DFT results

Task: estimate the r²SCAN+rVV10 result for the lithium silver iodide LiAg3I4 [No. 215].
Answer: magnetization M 0.0 μ_B/atom

Q: What does PBE give for Ba2Mg17 intermetallic [No. 166]?
A: The magnetization M is 0.0 μ_B/atom.

Q: What does r2SCAN give for Al2Ta6O11 [P-3m1]?
A: The formation energy per atom is -2.7 eV/atom.

Task: estimate the r2SCAN result for ThHfPt2 intermetallic [No. 11].
Answer: calculated energy band gap 0.0 eV